First-principles data

With r²SCAN + harmonic transition-state theory, we obtain for a Si dangling bond with three Si back-bonds in the near-interface region of Si(001) covered by HfO2 (0.6 Å into the Si from interface 1, the upper (001) face of Si against HfO2, total charge 0, reaction: Si• + H2O → Si-OH + H) (remark: one path at one site in one model; the released atom ends up bonded, not free; an end point may not be fully relaxed; more than one step, with one saddle converged; only H's modes are counted; no tunnelling; not checked against measurements) a kf,H/kf,D at 125 °C of 6.1, a kf,H/kf,D at 400 °C of 2.9, a kinetic isotope effect on the reverse rate constant, kH/kD, at 125 °C of 2.1 and a kinetic isotope effect on the reverse rate constant, kH/kD, at 400 °C of 1.7.
Calculations on O vacancy near the amorphous SiO2/amorphous InGaZnO4 interface (model 2) (6.4 Å into the amorphous InGaZnO4 from interface 2, total charge +2, reaction: H in the O vacancy + H on a nearby anion → the vacancy + H2) with r²SCAN + harmonic transition-state theory (remark: one path at one site in one model; an end point may not be fully relaxed; only H's modes are counted; no tunnelling; not checked against measurements) yield a kf,H/kf,D at 125 °C of 2.6, a kf,H/kf,D at 400 °C of 1.9, a kinetic isotope effect on the reverse rate constant, kH/kD, at 125 °C of 2.4 and a kinetic isotope effect on the reverse rate constant, kH/kD, at 400 °C of 2.1.
Calculations on a regular Si-Si bond near the interface of SiO2 on relaxed Si0.25Ge0.75(001) (0.7 Å into the Si0.25Ge0.75 from interface 2, total charge +1, reaction: Si-H-Si → Si-Si + H on a nearby anion) with r²SCAN + harmonic transition-state theory (remark: one path at one site in one model; only H's modes are counted; no tunnelling; not checked against measurements) yield a kf,H/kf,D at 125 °C of 2.1 and a kf,H/kf,D at 400 °C of 1.7.
Calculations on an O vacancy near the interface of La-doped HfO2/SiO2 on Si(001) (0.3 Å into the amorphous SiO2 from interface 3, the second interface of SiO2 with HfO2, total charge +1, reaction: H in the O vacancy → the vacancy + H on a nearby anion) with r²SCAN + harmonic transition-state theory (remark: one path at one site in one model; only H's modes are counted; no tunnelling; not checked against measurements) yield a kf,H/kf,D at 125 °C of 2.1, a kf,H/kf,D at 400 °C of 1.7, a kinetic isotope effect on the reverse rate constant, kH/kD, at 125 °C of 4.0 and a kinetic isotope effect on the reverse rate constant, kH/kD, at 400 °C of 2.4.
Calculations on a •Ge≡Si3 dangling-bond center close to the SiO2/relaxed Si0.75Ge0.25(001) interface (0.5 Å into the Si0.75Ge0.25 from interface 2, total charge 0, reaction: Ge• + H2 → Ge-H + H) with r²SCAN + harmonic transition-state theory (remark: one path at one site in one model; the released atom ends up bonded, not free; the reactants have a lower arrangement; only H's modes are counted, with one too many at the saddle; no tunnelling; the same calculation in HSE06 missed its lab check) yield a kf,H/kf,D at 125 °C of 2.3 and a kf,H/kf,D at 400 °C of 1.6.
Calculations on an N vacancy near the interface of a SiO2 layer on the polar faces of GaN (1.3 Å into the GaN from interface 1, the Ga face, (0001), of GaN against SiO2, total charge +1, reaction: the N vacancy + H2 → 2 H on its cations) with r²SCAN + harmonic transition-state theory (remark: one path at one site in one model; only H's modes are counted; no tunnelling; not checked against measurements) yield a kf,H/kf,D at 125 °C of 2.1, a kf,H/kf,D at 400 °C of 2.0, a kinetic isotope effect on the reverse rate constant, kH/kD, at 125 °C of 1.2 and a kinetic isotope effect on the reverse rate constant, kH/kD, at 400 °C of 1.3.
Calculations on an N dangling bond with three Ga back bonds close to the interface of Al2SiO5 on (0001) GaN (1.1 Å into the GaN from interface 2, the N face, (000-1), of GaN against Al2SiO5, total charge 0, reaction: among the atoms of N• + H2, a step that breaks N-H and forms N-H) with r²SCAN + harmonic transition-state theory (remark: one path at one site in one model; a more direct path may be much lower; only H's modes are counted; no tunnelling; not checked against measurements) yield a kf,H/kf,D at 125 °C of 1.2, a kf,H/kf,D at 400 °C of 1.2, a kinetic isotope effect on the reverse rate constant, kH/kD, at 125 °C of 1.2 and a kinetic isotope effect on the reverse rate constant, kH/kD, at 400 °C of 1.2.
With r²SCAN + harmonic transition-state theory, we obtain for an O vacancy near the interface of amorphous HfO2 on amorphous SiO2 (5.4 Å into the amorphous SiO2 from interface 1, total charge 0, reaction: Si-Si + H2 → Si-H + H-Si) (remark: one path at one site in one model; only H's modes are counted; no tunnelling; not checked against measurements) a kf,H/kf,D at 125 °C of 1.4 and a kf,H/kf,D at 400 °C of 1.7.
With r²SCAN + harmonic transition-state theory, we obtain for V_O near the a-HfO2/a-In2O3 interface (2.4 Å into the amorphous In2O3 from interface 1, total charge +2, reaction: H in the O vacancy + H on a nearby anion → the vacancy + H2) (remark: one path at one site in one model; may include a change elsewhere in the stack; the reactants have a lower arrangement; only H's modes are counted, with one too many at the saddle; no tunnelling; not checked against measurements) a kf,H/kf,D at 125 °C of 1.2 and a kf,H/kf,D at 400 °C of 1.0.
With r²SCAN + harmonic transition-state theory, we obtain for regular network O atom close to the interface of amorphous Al2O3 on amorphous InGaZnO4 (0.7 Å into the amorphous InGaZnO4 from interface 2, total charge +1, reaction: O-H → H on another O, sought towards the channel's middle) (remark: one path at one site in one model; only H's modes are counted; no tunnelling; not checked against measurements) a kf,H/kf,D at 125 °C of 3.7 and a kf,H/kf,D at 400 °C of 2.4.
Calculations on V_O near the a-Al2O3/a-InGa3Zn2O8 interface (1.3 Å into the amorphous Al2O3 from interface 2, total charge +2, reaction: H in the O vacancy + H on a nearby anion → the vacancy + H2) with r²SCAN + harmonic transition-state theory (remark: one path at one site in one model; the reactants have a lower arrangement; only H's modes are counted, with one too many at the saddle; no tunnelling; not checked against measurements) yield a kf,H/kf,D at 125 °C of 1.7 and a kf,H/kf,D at 400 °C of 1.2.
With r²SCAN + harmonic transition-state theory, we obtain for an O vacancy near the interface of amorphous HfO2 on amorphous Al2O3 (1.9 Å into the amorphous Al2O3 from interface 1, total charge +1, reaction: H in the O vacancy → the vacancy + H on a nearby anion) (remark: one path at one site in one model; only H's modes are counted; no tunnelling; not checked against measurements) a kf,H/kf,D at 125 °C of 2.0, a kf,H/kf,D at 400 °C of 1.7, a kinetic isotope effect on the reverse rate constant, kH/kD, at 125 °C of 4.1 and a kinetic isotope effect on the reverse rate constant, kH/kD, at 400 °C of 2.5.
Calculations on regular network O atom close to the interface of amorphous Al2O3 on amorphous In3GaZn2O8 (3.2 Å into the amorphous Al2O3 from interface 1, total charge +1, reaction: O-H → H on another O, sought towards the channel's middle) with r²SCAN + harmonic transition-state theory (remark: one path at one site in one model; only H's modes are counted; no tunnelling; not checked against measurements) yield a kf,H/kf,D at 125 °C of 3.9 and a kf,H/kf,D at 400 °C of 2.4.
Calculations on a threefold-coordinated Ga with a dangling bond, bonded to two As and one O, near the interface of Al2O3 on the cation-terminated In0.5Ga0.5As(001) surface (0.5 Å into the In0.5Ga0.5As from interface 2, the lower cation-terminated (001) face of In0.5Ga0.5As against Al2O3, total charge 0, reaction: Ga-H → bare Ga + H in a nearby bond) with r²SCAN + harmonic transition-state theory (remark: one path at one site in one model; the bonds that change differ from those named; only H's modes are counted, with one too many at the saddle; no tunnelling; not checked against measurements) yield a kf,H/kf,D at 125 °C of 1.6 and a kf,H/kf,D at 400 °C of 1.2.
With r²SCAN + harmonic transition-state theory, we obtain for a regular Ge-Ge bond near the interface of GeO2 on Ge(001) (1.1 Å into the Ge from interface 1, total charge 0, reaction: Ge-Ge + HF → Ge-F + H-Ge) (remark: one path at one site in one model; more than one step, with one saddle converged; only H's modes are counted; no tunnelling; not checked against measurements) a kf,H/kf,D at 125 °C of 4.2, a kf,H/kf,D at 400 °C of 2.5, a kinetic isotope effect on the reverse rate constant, kH/kD, at 125 °C of 2.0 and a kinetic isotope effect on the reverse rate constant, kH/kD, at 400 °C of 1.6.
Calculations on regular homopolar Si-Si bond near the Si4O5N2/Si(001) interface (0.1 Å into the amorphous Si4O5N2 from interface 2, total charge 0, reaction: Si-Si + HF → Si-F + H-Si) with r²SCAN + harmonic transition-state theory (remark: one path at one site in one model; the reactants have a lower arrangement; only H's modes are counted; no tunnelling; not checked against measurements) yield a kf,H/kf,D at 125 °C of 3.8 and a kf,H/kf,D at 400 °C of 2.4.
With r²SCAN + harmonic transition-state theory, we obtain for a Si dangling bond back-bonded to three N atoms near the interface of Si3N4 on the polar faces of GaN (1.0 Å into the amorphous Si3N4 from interface 2, the N face, (000-1), of GaN against Si3N4, total charge 0, reaction: Si• + HF → Si-F + H) (remark: one path at one site in one model; the released atom ends up bonded, not free; only H's modes are counted; no tunnelling; not checked against measurements) a kf,H/kf,D at 125 °C of 1.1 and a kf,H/kf,D at 400 °C of 1.1.
With r²SCAN + harmonic transition-state theory, we obtain for a Si dangling bond (backed by one Ge, one O and one Si) near the interface of HfO2/SiO2 on Si0.5Ge0.5(001) strained to Si (0.7 Å into the Si0.5Ge0.5 from interface 1, the upper (001) face of Si0.5Ge0.5 against SiO2, total charge 0, reaction: Si• + H2 → Si-H + H) (remark: one path at one site in one model; the released atom ends up bonded, not free; only H's modes are counted; no tunnelling; the same calculation in HSE06 missed its lab check) a kf,H/kf,D at 125 °C of 4.5, a kf,H/kf,D at 400 °C of 2.9, a kinetic isotope effect on the reverse rate constant, kH/kD, at 125 °C of 3.8 and a kinetic isotope effect on the reverse rate constant, kH/kD, at 400 °C of 2.2.
With r²SCAN + harmonic transition-state theory, we obtain for V_O near the a-HfO2/a-InGaZnO4 interface (1.5 Å into the amorphous HfO2 from interface 2, total charge +2, reaction: among the atoms of H in the O vacancy + H on a nearby anion, a step that breaks Hf-O, Hf-O, Hf-O and O-H and forms Hf-O, Hf-O and O-H) (remark: one path at one site in one model; a more direct path may be much lower; only H's modes are counted, with one too many at the saddle; no tunnelling; not checked against measurements) a kf,H/kf,D at 125 °C of 2.0, a kf,H/kf,D at 400 °C of 1.5, a kinetic isotope effect on the reverse rate constant, kH/kD, at 125 °C of 1.9 and a kinetic isotope effect on the reverse rate constant, kH/kD, at 400 °C of 1.5.
With r²SCAN + harmonic transition-state theory, we obtain for a regular Si-Si bond near the SiO2/Si(001) interface (model 2) (1.9 Å into the Si from interface 1, total charge 0, reaction: Si-Si + H2 → Si-H + H-Si) (remark: one path at one site in one model; only H's modes are counted; no tunnelling; not checked against measurements) a kf,H/kf,D at 125 °C of 2.5, a kf,H/kf,D at 400 °C of 2.2, a kinetic isotope effect on the reverse rate constant, kH/kD, at 125 °C of 2.8 and a kinetic isotope effect on the reverse rate constant, kH/kD, at 400 °C of 1.9.
Calculations on a near-interface Si dangling-bond defect backed by one N and two C at nitrided SiO2 on 4H-SiC(11-20) (0.6 Å into the 4H-SiC from interface 1, total charge 0, reaction: Si• + H2O → Si-OH + H) with r²SCAN + harmonic transition-state theory (remark: one path at one site in one model; an end point may not be fully relaxed; more than one step, with one saddle converged; only H's modes are counted; no tunnelling; not checked against measurements) yield a kf,H/kf,D at 125 °C of 5.5 and a kf,H/kf,D at 400 °C of 2.8.
With r²SCAN + harmonic transition-state theory, we obtain for V_O near the a-HfO2/a-In3GaZn2O8 interface (0.5 Å into the amorphous In3GaZn2O8 from interface 2, total charge +2, reaction: H in the O vacancy + H on a nearby anion → the vacancy + H2) (remark: one path at one site in one model; only H's modes are counted, with one too many at the saddle; no tunnelling; not checked against measurements) a kf,H/kf,D at 125 °C of 1.7 and a kf,H/kf,D at 400 °C of 1.3.
Calculations on a Si dangling bond with three Si back-bonds in the near-interface region of Si(001) covered by Si2N2O (1.0 Å into the Si from interface 2, total charge 0, reaction: Si• + HF → Si-F + H) with r²SCAN + harmonic transition-state theory (remark: one path at one site in one model; a route with other bond changes is lower; the released atom ends up bonded, not free; only H's modes are counted; no tunnelling; not checked against measurements) yield a kf,H/kf,D at 125 °C of 4.3, a kf,H/kf,D at 400 °C of 2.4, a kinetic isotope effect on the reverse rate constant, kH/kD, at 125 °C of 2.6 and a kinetic isotope effect on the reverse rate constant, kH/kD, at 400 °C of 1.9.
With r²SCAN + harmonic transition-state theory, we obtain for an N dangling bond (backed by two Ga and one Al) near the interface of Al2O3 on Al0.25Ga0.75N(0001) (1.1 Å into the Al0.25Ga0.75N from interface 2, the N face, (000-1), of Al0.25Ga0.75N against Al2O3, total charge 0, reaction: N-H + H′2 → N-H′ + HH′) (remark: one path at one site in one model; only H's modes are counted; no tunnelling; not checked against measurements) a kf,H/kf,D at 125 °C of 3.6, a kf,H/kf,D at 400 °C of 2.4, a kinetic isotope effect on the reverse rate constant, kH/kD, at 125 °C of 3.6 and a kinetic isotope effect on the reverse rate constant, kH/kD, at 400 °C of 2.4.